Simulation summary

a (110)-oriented CoNiB surface (Fmmm) (7.1 Å film) was studied in vdW-DF, where its total magnetic moment per atom equals 0.31 μB per atom.

A film with its surfaces parallel to the (001) planes of CoAl5 (about 13 Å thick ({111} on the underlying cubic axes), with Fe for the outermost Al) was studied in PW91, where its total magnetic moment per atom equals 0.34 μB per atom.

beta-Mn2V2O7 (C2/m) was studied in GGA-PBE, where its total magnetic moment per atom equals 0.91 μB per atom.

a (010)-oriented marcasite chromium diantimonide surface (10.1 Å film) was studied in GGA-PBEsol, where its total magnetic moment per atom equals 1.04 μB per atom.

MnRh (Pm-3m) was studied in GGA-PBEsol, where its total magnetic moment per atom equals 2.01 μB per atom.

Within GGA-PBEsol, a film with its surfaces parallel to the (0001) planes of cobalt metal (Co) (about 12 Å thick, with Ir for the outermost Co) is found to have a total magnetic moment per atom of 1.15 μB per atom.

A film with its surfaces parallel to the (11-20) planes of tantalum mononitride (TaN) (about 7 Å thick, with Mo for the outermost Ta) was studied in DFT-LDA, where its total magnetic moment per atom equals 0.00 μB per atom.

The (001) surface of PdNi (C2/m) (13.0 Å film) was studied in DFT-LDA, where its total magnetic moment per atom equals 0.53 μB per atom.

Co3Au (Pm-3m) was studied in GGA-PBEsol, where its total magnetic moment per atom equals 1.27 μB per atom.

Fe6Co4NiPt (C2/m) was studied in r²SCAN, where its total magnetic moment per atom equals 2.13 μB per atom.

RhCo (P-6m2) was studied in RPBE, where its total magnetic moment per atom equals 1.27 μB per atom.

Within GGA-PBEsol, NbHf2VO8 (C222) is found to have a total magnetic moment per atom of 0.17 μB per atom.

Within GGA-PBEsol, a film with its surfaces parallel to the (101) planes of PtPd (about 14 Å thick ({111} on the underlying cubic axes), with Ru for the outermost Pt) is found to have a total magnetic moment per atom of 0.05 μB per atom.

Within GGA-PBEsol, the (100) surface of VNbO4 (I-4m2) (7.7 Å film) is found to have a total magnetic moment per atom of 0.32 μB per atom.

Within r²SCAN, Mn3Fe2RuAs3 (Amm2) is found to have a total magnetic moment per atom of 1.54 μB per atom.

Within GGA-PBE, a film with its surfaces parallel to the (001) planes of FeCo3 (about 8 Å thick ({111} on the underlying cubic axes)) is found to have a total magnetic moment per atom of 1.88 μB per atom.